Simulation summary

SrEu(CO$_3$)$_2$ (Pm, #6) was studied in r²SCAN+rVV10, where its volume equals 12.9 Å³ per atom. Within r²SCAN+U, LiFe(SO$_4$)F$_2$ (P-1, #2) (element: Li) is found to have a mean binding energy of the Li of 5.99 eV per atom, a mean voltage for removing all the Li of 5.99 V, a swelling with the Li, against the emptied crystal of 2.2 %, an energy above rivals with all the Li removed of 167 meV per atom and a mean voltage of taking out all its Li of 5.99 V. Ni$_2$GeCl$_6$ (Pnnm, #58) was studied in r²SCAN+U+rVV10, where its spin polarisation of a current along its best direction equals 0.0 %, its largest altermagnetic splitting equals 0.00 eV, its mean altermagnetic splitting equals 0.000 eV and its lead of the best altermagnetic order over the best other equals -0.4 meV per magnetic atom. Within DFT (r2SCAN), CuFeO(AsO4) (C2/c) is found to have a volume of 11.5 Å³ per atom. Li$_3$YI$_6$ (C2, #5) was studied in r²SCAN with spin-orbit coupling, where its spin splitting at the valence edge in r2SCAN equals 0.000 meV, its Rashba coefficient of the valence edge in r2SCAN equals 0.03 eV Å, its spin splitting at the conduction edge in r2SCAN equals 0.000 meV, its Rashba coefficient of the conduction edge in r2SCAN equals 0.01 eV Å and its valley splitting of the valence edge in r2SCAN equals 0.000 meV. Within DFT-PBE, TiTaOs2 (Pmma) is found to have a net moment of 0.00 μB per atom. Within DFT (r2SCAN), Ti$_2$SnB (R-3m, #166) is found to have an energy of formation of -0.55 eV per atom. Within DFT (r2SCAN), PtSiS (Pca2$_1$, #29) is found to have an energy of formation of -0.83 eV per atom. Within r²SCAN+rVV10, CeCuF6 (C2/m) is found to have a volume of 17.1 Å³ per atom. BaMg$_5$Sb$_4$ (P3m1, #156) was studied in HSEsol, where its computed least direct gap equals 0.76 eV, its computed band gap with spin-orbit coupling equals 0.14 eV, its density equals 4.04 g/cm³ and its energy above competing phases equals 71 meV/atom. Within DFT (r2SCAN), CdSiP$_2$ (I-42d, #122) is found to have an electronic permittivity by r2SCAN of 9.61. Within DFT (r2SCAN), SnTaS$_2$ (P6$_3$/mmc, #194) is found to have a shear modulus of 34 GPa and a Young's modulus of 88 GPa.